DFT results

formula & space group & case & method & shortest K–Al bond length, q = +1 [Å] \\
\hline
ordered AlSb0.125As0.875 & F-43m & K interstitial, ordered phase of the alloy & HSE06 & 2.74 \\